DFT results

Crystal; Space group; Case; Method; Remark; Result
YSc2Hf3N6; C2/m, monoclinic; (010) surface plane, film 4.8 angstroms in thickness; r²SCAN; -; E_vac − E_F 2.85 eV
ordered ZrSnS3.5Se0.5; Pm, monoclinic; -; r2SCAN+rVV10; doubtful: the gap is so narrow that the bands may be inverted; directionally averaged hole effective mass (harmonic mean) 0.866 m₀
Zr2CuS4; I41/amd, tetragonal; neutral missing S atom, calculated in a cell of 28 atoms; LDA; -; electronic DOS in a window of about ±0.4 eV centered on the Fermi energy 0.444 states/eV per atom
MoP; P3m1, trigonal; Hf replacing Mo, substituted fraction x = 1/18; PET-MAD-S 1.6 (machine-learned potential); -; substitution energy E_sub -0.86 eV
ordered PbS0.5Te0.5; C2/m, monoclinic; (001) surface plane, film 21.5 angstroms in thickness; HISS; -; calculated energy band gap 1.05 eV
CrRu2; C2/m, monoclinic; -; PBEsol; -; volume 12.7 Å³ per atom
Al5As4Sb; Imm2; neutral Sb-on-Al antisite (next to 4 As), 30-atom cell, from the pure elements; HSE06; -; formation enthalpy 2.94 eV
HfMo2O8; P-3m1, trigonal; freestanding sheet, 1-layer-thick film; MS0; doubtful: it includes the strain energy of another functional's geometry; formation energy -2.49 eV/atom
AuCu6Sn5; P-6m2, hexagonal; neutral missing Cu atom (site 2 of 3), 36 atoms per supercell, pure elements as reference; AM05; doubtful: it includes the strain energy of another functional's geometry; formation enthalpy 0.43 eV
Ti3Nb3Ge4; Amm2; -; r2SCAN+rVV10; doubtful: it includes the strain energy of another functional's geometry; formation energy -0.66 eV/atom
Sr3Fe2SnO9; P-3; -; r²SCAN; -; "a 5.530 Å; c 6.779 Å"
Zr3SiN; Cmcm, orthorhombic; -; r²SCAN; -; "a 3.468 Å; lattice parameter b 11.13 Å; c 8.604 Å; calculated density 6.312 g/cm³; avg. NN distance r_NN 2.367 Å; minimum interatomic distance 2.249 Å"
Zr6FeSb2; P31m, trigonal; -; r²SCAN; -; "a 7.814 Å; c 3.618 Å"
ordered In0.25Al0.75P0.5As0.5; R3m, rhombohedral; (11-20) surface plane, film 8.0 angstroms in thickness; r²SCAN; -; specific surface energy 0.82 J m⁻²
UAuSn; P63/mmc, hexagonal; (11-20) surface plane, film 10.0 angstroms in thickness; LDA; -; "electronic DOS in a window of about ±0.2 eV centered on the Fermi energy 1.700 states/eV per atom; spin polarization near E_F 55.42 %; largest local magnetic moment (spin contribution) 2.400 μ_B"
Ga2AlP2Sb; Cm, monoclinic; -; PBEsol; -; lowest optical phonon frequency at Γ (imaginary shown as negative) 68.69 1/cm